Calculated properties

- m-ZrO2, pair made of a Ca-on-Zr substitution and a Ta-on-Zr substitution, charge 0, spin 1/2, about C1 symmetry, nucleus: Ca with 7 O at 2.25 to 2.41 Å, part of the defect, 2.28 Å from the atom with the most spin: HSE (remark: this charge is never the stable one; the isotropic part lacks core polarization) ⁴³Ca Fermi-contact hyperfine constant 2.77 MHz, anisotropic ⁴³Ca hyperfine constant b (A∥ = a + 2b) -0.20 MHz
- monoclinic HfO2 (space group P21/c), C on O's site next to Ca on Hf's site, charge 0, spin 1, on the O site with 3 Hf at a mean 2.08 Å, about C1 symmetry, nucleus: Ca with 6 O at 2.16 to 2.36 Å and 1 C at 2.42 Å, part of the defect, 2.42 Å from the atom with the most spin: DD-PBE0 on HSE06 geometries (remark: the isotropic part lacks core polarization) ⁴³Ca Fermi-contact hyperfine constant 0.22 MHz, anisotropic ⁴³Ca hyperfine constant b (A∥ = a + 2b) -1.17 MHz